## hydroxylated m-HfO$_{2}$(-111) (2.3 terminal OH/nm², 2.3 bridging OH/nm²), MoF6 adsorbed, supercell area of 1.31 nm²
ωB97M-V//r2SCAN+rVV10 results
remark: not checked against measurements; includes a rearrangement of the surface; the adsorbed molecule has a nearly broken bond; the reference surface relaxed to a lower form
adsorption energy for molecular (undissociated) adsorption, negative if favourable: -2.62 eV

## bare ruthenium(0001), reaction [C3H5O]* + Ru(tmm)(CO)3 → [C3H5O]Ru(tmm)(CO)2* + CO (Ru(tmm)(CO)3 = tricarbonyl(trimethylenemethane)ruthenium) at a full inhibitor layer of acetone (bound by acetone → C3H5O* + ½ H2; 4.4 per nm²), at a gas pressure of 10 Pa, in a 1.57 nm² simulation cell
transition-state theory on rev-vdW-DF2//r2SCAN+rVV10 results
remark: not checked against measurements; from a constrained structure, not a true saddle; with estimated vibrations
decadic logarithm of the rate coefficient in s⁻¹ for reaction out of the adsorbed state at 250 °C: -9.4

## bare molybdenum(110), reaction ZnEt2 → ZnEt* + Et* (ZnEt2 = diethylzinc) at a full inhibitor layer of butanethiol (bound by BuSH → C4H9S* + ½ H2; 5.9 per nm²), supercell area of 1.54 nm²
r2SCAN+rVV10 results
remark: not checked against measurements; from a constrained structure, not a true saddle; the inhibitors move aside, over an unknown barrier; the top may be a constrained point on the way into the layer
ΔE‡ relative to the separated reactants: 1.22 eV
ΔE‡ shift of the TS level by the inhibitor (inhibited − uninhibited, best site on each): 3.23 eV

## bare tungsten(110), reaction [C7H5O2]* + HfCl4 → Cl* + [C7H5O2]HfCl3* at a full inhibitor layer of benzoic acid (bound by PhCOOH → C7H5O2* + ½ H2; 2.0 per nm²), at a gas pressure of 10 Pa, in a 1.48 nm² simulation cell
transition-state theory on optB88-vdW//r2SCAN+rVV10 results
remark: not checked against measurements; a higher saddle may lie on the way; from a constrained structure, not a true saddle; the constraint may raise the top; the product can fall back, so it assumes a further step that takes 1 s; with estimated vibrations
log10 of the net rate per site in s⁻¹ at 150 °C, ignoring competing reactions: -8.2
log10 of the net rate per site in s⁻¹ at 250 °C, ignoring competing reactions: -9.3
log10 of the net rate per site in s⁻¹ at 350 °C, ignoring competing reactions: -10.0

## H-terminated Si(100)-(2×1), one H per surface dimer atom, reaction Si-H* + Hf(OiPr)4 → Si-OiPr* + HfH(OiPr)3 (Hf(OiPr)4 = tetraisopropoxohafnium), at a gas pressure of 10 Pa, in a 2.36 nm² simulation cell
transition-state theory on HSE06-D3(BJ)//r2SCAN+rVV10 results
remark: r2SCAN+rVV10 missed its lab check on sticking probabilities
log10 of the net rate per site in s⁻¹ at 150 °C, ignoring competing reactions: -5.3
log10 of the net rate per site in s⁻¹ at 250 °C, ignoring competing reactions: -5.0
log10 of the net rate per site in s⁻¹ at 350 °C, ignoring competing reactions: -4.8
log10 of the net rate per site in s⁻¹ at 450 °C, ignoring competing reactions: -4.6

## bare copper(111), reaction Ru(PhEt)(Et-chd) → RuC8H12* + C8H10* (Ru(PhEt)(Et-chd) = (1-ethyl-1,4-cyclohexadiene)(ethylbenzene)ruthenium), supercell area of 1.48 nm²
r2SCAN+rVV10 results
remark: not checked against measurements; a structure isn't fully relaxed
energy of the adsorbed products relative to the separated reactants, with surface annealing: -1.70 eV

## AlN(0001), with NH2 on three in four of the top Al atoms and NH3 on the rest, carrying the product of N-H* + Ru(acac)3 → N-Ru(acac)2* + Hacac, reaction Ru(acac)2* + H2 → RuH(acac)* + Hacac, supercell area of 1.00 nm²
rev-vdW-DF2//r2SCAN+rVV10 results
remark: not checked against measurements; the gaseous product is hardly bound there; the polar slab has an unscreened field; the precursor's own reaction is doubtful
adsorbed-product state energy with respect to the isolated reactants: 0.92 eV

## Al$_{2}$O$_{3}$ (amorphous, bare surface), reaction Ru(tmm)(CO)3 → Ru(tmm)(CO)2* + CO (Ru(tmm)(CO)3 = tricarbonyl(trimethylenemethane)ruthenium), supercell area of 1.11 nm²
r2SCAN+rVV10 results
remark: this method missed its lab check on barriers; one patch of a glass that a learned potential made; the adsorbed molecule has a nearly broken bond
energy barrier with respect to the adsorbed state: 1.41 eV